Computed values

r²SCAN ΔSCF on HSE06 geometries predicts that a Hf atom (bonded to 5 O at 1.97 to 2.24 Å and 1 N at 2.16 Å; bonded to the added N; 1.5 Å into the orthorhombic Hf0.5Zr0.5O2 from the interface) at an O vacancy with added N (charge +3; spin moment 2 μB; 0.1 Å into the orthorhombic Hf0.5Zr0.5O2 from the interface) in a stack of orthorhombic Hf0.5Zr0.5O2(100) on amorphous SiO2 (remark: atoms' shifts narrowly missed their lab check; one small model of the interface; the alloy is an ordered stand-in; the mean of any spin-split line; includes a wider rearrangement of the stack; atoms move off their sites; the frozen core made Hf's shifts 21% too large in test molecules) has a Hf 4f CLS referenced to the mean line inside the orthorhombic Hf$_{0.5}$Zr$_{0.5}$O$_{2}$ without the defect of 0.64 eV. HSE06 ΔSCF on r²SCAN geometries gives Si replacing Al paired with Hf replacing Al (Si$_{Al}$–Hf$_{Al}$) in alpha-Al$_{2}$O$_{3}$ in R$\bar{3}$c (charge 0, atom: Hf with 6 O at 2.02 to 2.17 Å and 1 Si at 2.52 Å, part of the defect) (remark: such values missed their lab check, which had only other elements; the frozen core may make Hf's shifts 10 to 20% too large) a Hf 4f XPS chemical shift vs. Hf on the Al site (q = +1) of -2.31 eV.